{"compound": "Si–Ca pair (neutral atoms, isolated)", "system": "head-on approach along the lowest potential curve found, at the stated c.m. energy", "method": "scalar-relativistic CCSD(T)", "remark": "not checked against measurements", "distance of closest approach (at 1 eV) [Å]": 2.118, "distance of closest approach (at 3 eV) [Å]": 1.902, "distance of closest approach (at 10 eV) [Å]": 1.525, "distance of closest approach (at 30 eV) [Å]": 1.235, "distance of closest approach (at 100 eV) [Å]": 0.951, "distance of closest approach (at 300 eV) [Å]": 0.666}
{"compound": "V–La pair (neutral atoms, isolated)", "system": "head-on approach along the lowest potential curve found, at the stated c.m. energy", "method": "scalar-relativistic CCSD(T)", "remark": "not checked against measurements; less sure, as one determinant describes the pair poorly", "distance of closest approach (at 1 eV) [Å]": 1.842, "distance of closest approach (at 3 eV) [Å]": 1.744}
{"compound": "an isolated pair of neutral Cl and Ru atoms", "system": "lowest electronic state found, head-on collision, by centre-of-mass energy", "method": "scalar-relativistic PBE0", "remark": "not checked against measurements", "distance of closest approach (at 1000 eV) [Å]": 0.553, "distance of closest approach (at 3000 eV) [Å]": 0.3789}
{"compound": "Zr–Os pair (neutral atoms, isolated)", "system": "head-on approach along the lowest potential curve found, at the stated c.m. energy", "method": "scalar-relativistic r²SCAN", "remark": "not checked against measurements; r2SCAN's free Zr atom has a configuration that isn't the lowest in CCSD(T); lacks spin-orbit coupling, which matters here", "distance of closest approach (at 1 eV) [Å]": 1.637, "distance of closest approach (at 3 eV) [Å]": 1.599, "distance of closest approach (at 10 eV) [Å]": 1.507, "distance of closest approach (at 30 eV) [Å]": 1.364, "distance of closest approach (at 100 eV) [Å]": 1.153}
{"compound": "Na–Os pair (neutral atoms, isolated)", "system": "head-on approach along the lowest potential curve found, at the stated c.m. energy", "method": "scalar-relativistic CCSD(T)", "remark": "not checked against measurements", "distance of closest approach (at 300 eV) [Å]": 0.752, "distance of closest approach (at 1000 eV) [Å]": 0.533}
{"compound": "B–Hf pair (neutral atoms, isolated)", "system": "head-on approach along the lowest potential curve found, at the stated c.m. energy", "method": "scalar-relativistic CCSD(T)", "remark": "not checked against measurements; lacks spin-orbit coupling, which matters here; less sure, as one determinant describes the pair poorly", "distance of closest approach (at 1 eV) [Å]": 1.556, "distance of closest approach (at 10 eV) [Å]": 1.278}
{"compound": "an isolated pair of neutral O and K atoms", "system": "lowest electronic state found, head-on collision, by centre-of-mass energy", "method": "scalar-relativistic PBE0", "remark": "not checked against measurements", "distance of closest approach (at 1 eV) [Å]": 1.501, "distance of closest approach (at 3 eV) [Å]": 1.394, "distance of closest approach (at 10 eV) [Å]": 1.178, "distance of closest approach (at 30 eV) [Å]": 0.963, "distance of closest approach (at 100 eV) [Å]": 0.748, "distance of closest approach (at 300 eV) [Å]": 0.559}
{"compound": "N–Cu pair (neutral atoms, isolated)", "system": "head-on approach along the lowest potential curve found, at the stated c.m. energy", "method": "scalar-relativistic CCSD(T)", "remark": "not checked against measurements", "distance of closest approach (at 1 eV) [Å]": 1.385, "distance of closest approach (at 3 eV) [Å]": 1.303, "distance of closest approach (at 10 eV) [Å]": 1.150, "distance of closest approach (at 30 eV) [Å]": 0.960, "distance of closest approach (at 100 eV) [Å]": 0.728, "distance of closest approach (at 300 eV) [Å]": 0.543}
{"compound": "V–Ru pair (neutral atoms, isolated)", "system": "head-on approach along the lowest potential curve found, at the stated c.m. energy", "method": "scalar-relativistic PBE0", "remark": "not checked against measurements", "distance of closest approach (at 1 eV) [Å]": 1.509, "distance of closest approach (at 3 eV) [Å]": 1.459, "distance of closest approach (at 10 eV) [Å]": 1.353, "distance of closest approach (at 30 eV) [Å]": 1.203, "distance of closest approach (at 100 eV) [Å]": 0.993, "distance of closest approach (at 300 eV) [Å]": 0.795}
{"compound": "Cr–Rh pair (neutral atoms, isolated)", "system": "head-on approach along the lowest potential curve found, at the stated c.m. energy", "method": "scalar-relativistic MP2", "remark": "not checked against measurements; far from CCSD(T), as second order isn't enough", "distance of closest approach (at 3 eV) [Å]": 1.495, "distance of closest approach (at 10 eV) [Å]": 1.365, "distance of closest approach (at 30 eV) [Å]": 1.216}
{"compound": "H–Y pair (neutral atoms, isolated)", "system": "head-on approach along the lowest potential curve found, at the stated c.m. energy", "method": "scalar-relativistic r²SCAN", "remark": "not checked against measurements", "distance of closest approach (at 1 eV) [Å]": 1.285, "distance of closest approach (at 3 eV) [Å]": 1.185, "distance of closest approach (at 10 eV) [Å]": 0.986, "distance of closest approach (at 30 eV) [Å]": 0.757, "distance of closest approach (at 100 eV) [Å]": 0.519, "distance of closest approach (at 300 eV) [Å]": 0.3257}
{"compound": "Mg–Ir pair (neutral atoms, isolated)", "system": "head-on approach along the lowest potential curve found, at the stated c.m. energy", "method": "scalar-relativistic ωB97M-V", "remark": "not checked against measurements; lacks spin-orbit coupling, which matters here", "distance of closest approach (at 1 eV) [Å]": 1.876, "distance of closest approach (at 3 eV) [Å]": 1.752, "distance of closest approach (at 10 eV) [Å]": 1.537, "distance of closest approach (at 30 eV) [Å]": 1.285, "distance of closest approach (at 100 eV) [Å]": 1.014}